Calculated properties

1. ordered HgTe₀.₇₅Se₀.₂₅ (space group P4̄3m, No. 215): revPBE+D3(BJ) V/N 33.5 Å^3/atom